WReO₆ (I4/mmm) | r2SCAN (remark: doubtful: it includes the strain energy of another functional's geometry) | energy relative to the P4/mbm ordering: 0.738 meV atom⁻¹